DFT results

Formula  Space group  System  Method  Remark  Result
Ta2NbMoB4  Amm2  neutral vacant B site (site 2 of 3), 24-atom cell, chemical potentials of the pure elements  DFT-PBEsol  -  energy of formation 2.04 eV
(110)-oriented Ga2SiS surface  I-42d  t_film = 9.8 Å  r2SCAN+D3(BJ)-ATM  -  surface formation energy 0.87 J/m^2
InTe  Fm-3m  Sb substituting for In, 12.5% Sb-doped  DFT (r2SCAN)  -  cell parameter a 6.260 Å; mean distance between the dopant and its 6 nearest neighbours 3.115 Å
Co2PtNi2Al3  Cmmm  -  DFT-PBEsol  -  cell parameter a 8.206 Å; lattice parameter b 8.252 Å; cell parameter along the c axis 2.798 Å
NbRh2Al  -  slab model of the (110) surface, ~8 Å thick  hybrid DFT (HSE06)  -  calculated band gap 0.00 eV
ScAg2GaS4  I-4  neutral interstitial Ag, 32-atom cell, chemical potentials of the pure elements  hybrid DFT (HSE06)  doubtful: it includes the strain energy of another functional's geometry  energy of formation 2.56 eV
Sr3Rh2Cu  R-3c  neutral interstitial Rh, 24-atom cell, chemical potentials of the pure elements  GAM  doubtful: it includes the strain energy of another functional's geometry  energy of formation 0.66 eV
YLuS3  Cmcm  -  PET-MAD-S 1.6 (machine-learned potential)  -  average volume per atom 22.0 Å³ per atom
(100)-oriented ScAu8Ag2 surface  C2/m  t_film = 14.3 Å  hybrid DFT (HSE06)  -  electronic density of states near the Fermi level (within about 0.2 eV) 0.233 states/eV per atom
(010)-oriented BiAsS3 surface  Pnma  t_film = 5.7 Å  hybrid DFT (HSE06)  doubtful: it includes the strain energy of another functional's geometry  surface formation energy 0.22 J/m^2
orthorhombic Sr2Si  -  neutral vacant Sr site (3-fold site), 24-atom supercell, Sr-rich conditions  DFT (LDA)  doubtful: it includes the strain energy of another functional's geometry  energy of formation 2.66 eV
AlIn2GaN4  I-4  -  DFT (r2SCAN)  -  shear modulus (VRH average) 83.67 GPa; Young's modulus E in the Hill approximation 215.6 GPa; ΔE_mix vs. I-42m In3GaN4 and I-42m Al3GaN4 6.893 meV/atom; VRH Poisson's ratio 0.288; Vickers hardness predicted by an empirical model 12.63 GPa; polycrystalline P-wave velocity 6.801 km/s
Rh3Ge2  P-3m1  Si substituting for Ge, substitution level 1/12  optB86b-vdW  doubtful: it includes the strain energy of another functional's geometry  substitution energy E_sub -0.72 eV
MoSi2C3  P6_3mc  N substituting for C (next to 3 Mo and 1 Si), substitution level 1/24  DFT (r2SCAN)  -  electronic density of states near the Fermi level (within about 0.4 eV) 0.313 states/eV per atom
(100)-oriented ScZrSi surface  P4/nmm  t_film = 12.0 Å  hybrid DFT (HSE06)  -  electronic density of states near the Fermi level (within about 0.2 eV) 0.596 states/eV per atom
Pd2CoCuIn8  I4/mmm  -  PBEsol+DMFT  -  highest long-lived on-site d-electron moment in the paramagnetic (PM) phase 0.319 Bohr magnetons; largest equal-time local magnetic moment of any d shell 1.405 Bohr magnetons; quasiparticle mass renormalization 1.222